Calculated properties

Within PBEsol, La8O8TeSSe2 (C2/m, No. 12) is found to have an average distance from S to its 6 nearest neighbors of 3.110 Å and an average distance from Te to its 6 nearest neighbors of 3.154 Å.
Within HSE06+D3(BJ), the (001) surface of rock-salt BaSe (Fm-3m) (6.6 Å film) is found to have a theoretical bandgap energy of 2.94 eV. In experiments on bulk BaSe (NaCl type, Fm-3m), the band gap is 3.42 eV (single crystal, 2 K, indirect, X conduction band to Gamma valence band).
Within MACE-MPA-0 (machine-learned potential), Li$_2$CsI$_3$ (Immm) is found to have an average volume per atom of 38.4 Å^3/atom.
Within GFN1-xTB (tight binding), a neutral Se-on-S antisite defect (site 2 of 2) in MoW$_3$S$_2$Se$_6$ (Cm) (24-atom cell) is found to have a theoretical widest DOS gap near the Fermi level E$_F$ of 1.268 eV and a theoretical energy gap between occupied and unoccupied states of 1.268 eV.
Y at the Zr position in D023 zirconium trialuminide (25% Y) was studied in PBEsol, where its density of states within about 0.4 eV of the Fermi energy equals 0.289 states/eV per atom.
Within PBE, a (010)-oriented GeSiO$_4$ surface (P2$_1$2$_1$2) (9.4 Å film) is found to have a theoretical bandgap energy of 3.12 eV.
Fe at the Mo position in a sheet of molybdenum disulfide (25% Fe) was studied in LDA, where its VBM depth below vacuum equals 5.21 eV.
Within MACE-MPA-0 (machine-learned potential), Al$_3$Ga$_2$AsSb$_4$ (R3m) is found to have a Hill-averaged shear modulus G$_H$ of 26.01 GPa, a Young's modulus E in the Hill approximation of 67.11 GPa, a single-crystal elastic constant C11 of 93.99 GPa, a single-crystal elastic constant C12 of 35.93 GPa, a single-crystal elastic constant C13 of 29.46 GPa and a single-crystal elastic constant C33 of 102.0 GPa.